First-principles data

The V_C× defect in Si5C (P-3m1) (36-site supercell) was studied in r²SCAN, where its average outward displacement of the defect's nearest neighbors equals -0.174 angstrom and its largest displacement of a host atom equals 1.165 angstrom.
Within r²SCAN, the V_Ga× defect in GaTi3C (Cmmm) (30-site supercell) is found to have an average outward displacement of the defect's nearest neighbors of 0.020 angstrom and a largest displacement of a host atom of 0.201 angstrom.